Task: estimate the rev-vdW-DF2 result for Ir(hfac)(CO)₂* on Ir(100) (hfac: hexafluoroacetylacetonate).
Answer: longest carbon-carbon bond length in the adsorbate 1.56 Å and longest intra-adsorbate C-F bond length 1.36 Å